free-standing (111) slab of monoclinic (P21/c) Hf₀.₅Zr₀.₅O₂ with 5 cation layers, Hf and Zr in alternate planes, 2×1 cell, bare
functional: r2SCAN+rVV10
remark: not checked against measurements; the k-mesh can miss a band edge
ionisation potential averaged over the two faces: 7.12 eV
average electron affinity (EA) of the top and bottom surfaces: 2.85 eV
computed bandgap (counting any surface states): 4.27 eV

amorphous In-Ga-O with In:Ga = 1:1, O atom (bonded to 2 In and 1 Ga; 2.94 Å from the defect) at interstitial H (charge -1; as H on metal; nearest metals Ga at 1.6 Å, Ga at 2.5 Å, Ga at 2.5 Å, In at 2.9 Å and Ga at 3.2 Å)
functional: LAK on r2SCAN geometries
remark: such values missed their lab check; a learned potential made the glass; usually not the lowest form at this charge
C_Q (e²qQ/h) of ¹⁷O: 4.67 MHz

amorphous Si₃N₄ with surface densities of 4.3 NH₂ and 4.3 NH per nm², reaction [C2F3O2]* + HfCp(NMe2)3 → NMe2* + [C2F3O2]Hf(C5H5)(NMe2)2 (HfCp(NMe2)3 = (cyclopentadienyl)tris(dimethylamido)hafnium) at a full inhibitor layer of CF3COOH (bound by CF3COOH + NH2* → C2O2F3* + NH3; 3.4 per nm²), 1.16 nm² cell, gas at 10 Pa
functional: transition-state theory on r2SCAN+rVV10
remark: not checked against measurements; a higher saddle may lie on the way; its edge-sharing tetrahedra may be unusually reactive; one patch of a glass that a learned potential made; the slab has a lower form; with estimated vibrations
log10 of the site-normalised net rate (s⁻¹) at 150 °C, parallel reactions not considered: -30.0
log10 of the site-normalised net rate (s⁻¹) at 250 °C, parallel reactions not considered: -25.1
log10 of the site-normalised net rate (s⁻¹) at 350 °C, parallel reactions not considered: -21.8

reaction CH₂FCF₃(g) + e⁻ → CF₃CHF⁺(g) + H(g) + 2e⁻, parent molecule: 1,1,1,2-tetrafluoroethane
functional: ωB97M-V//ωB97X-D3(BJ)
thermochemical onset at 0 K: 13.85 eV

4H-SiC, I atom occupying a C lattice site, 4H polytype, hexagonal (h) C site, charge +3, no free-carrier scattering, 1e20 defects/cm³, averaged over directions
functional: HSE06 (partly with r2SCAN force constants) + T-matrix and Boltzmann transport
remark: the same calculation in r2SCAN missed its lab check on dopants that give free carriers; from a small supercell, whose images affect the defect strongly
κ_lat at room temperature with the defects modeled as pure mass disorder: 159 W/(m K)

monoclinic HfO2 in P21/c, C on O's site next to F on O's site, charge 0, spin 1/2, on the O site with 4 Hf at a mean 2.20 Å and the O site with 3 Hf at a mean 2.08 Å, about C1 symmetry, nucleus: O with 4 Hf at 2.15 to 2.29 Å, 2.57 Å from the atom with the most spin
functional: HSE06
remark: this charge is never the stable one
¹⁷O isotropic hyperfine coupling constant: -27.5 MHz
axial component of the ¹⁷O hyperfine tensor, (A∥ − A_iso)/2: -10.1 MHz
electric quadrupole interaction constant eQV_zz/h of O-17: -1.00 MHz
η: 0.42
spin-up minus spin-down electron count in the atom's Voronoi cell: 0.065 electrons
s-projected spin magnetization within the atom's PAW sphere: 0.003 electrons

ferroelectric Pca2_1 Hf₀.₅Zr₀.₅O₂(001) film sandwiched between W(110) electrodes under short-circuit conditions, 8 cation planes thick, ordered alloy, bcc W strained to fit the film, abrupt single-domain model, polarization counted from cubic fluorite, with 1/2 N added for each outermost cation at its top interface
functional: TASK on r2SCAN+rVV10 geometries
remark: not checked against measurements
change in mean electron barrier of both interfaces on polarization reversal (P_up − P_down): -0.16 eV

aqueous oxidation of the Si-Si bond of SiH2(OH)-SiH2BH3⁻ (a cluster model of boron-doped silicon) by H2O2, 3 further explicit waters, etchant at 1 mol/L, multistep oxidation
functional: ωB97M-V/SMD//B3LYP-D4
remark: this method missed its lab check
Gibbs free energy barrier at 25 °C (largest rise from the reactants or any preceding minimum): 124.4 kJ mol⁻¹
log10(k_Eyring/s⁻¹) per bond at 25 °C with 1 mol/L etchant: -9.0
log k_2 (Eyring, per bond, k_2 in M⁻¹ s⁻¹, 25 °C, infinite dilution): -9.0